| Crystal | Space group | Method | Result |
|---|---|---|---|
| Cu₂SnV₃P₆O₂₄ | P1, no. 1 | r²SCAN+U | μ_0M_s 0.079 T |
| PtNi₁₄Mo | Amm2, no. 38 | r²SCAN | μ_0M_s 0.56 T; spin polarization P at the Fermi energy -66 % |